DFT results

We ran r²SCAN + T-matrix and Boltzmann transport on an antimony dopant on a carbon site (Sb_C) in 4H-SiC (4H, hexagonal carbon site, +1 charge state, defect density 1e20 cm⁻³, electron-phonon scattering neglected) (remark: this method missed its lab check on dopants that give free carriers) and found that its mean phonon-defect scattering rate from the mass change alone (2 THz) is 1.4 ns⁻¹, its mean phonon-defect scattering rate from the mass change alone (3 THz) is 12 ns⁻¹, its mean phonon-defect scattering rate from the mass change alone (4 THz) is 88 ns⁻¹, its mean phonon-defect scattering rate from the mass change alone (6 THz) is 300 ns⁻¹, its mean phonon-defect scattering rate from the mass change alone (8 THz) is 78 ns⁻¹ and its mean phonon-defect scattering rate from the mass change alone (12 THz) is 76 ns⁻¹.